According to GGA-PBEsol, ordered Zr$_{0.5}$Ti$_{0.5}$Li (Imma, No. 74) has an average distance from Ti to its 12 nearest neighbors of 3.009 Å.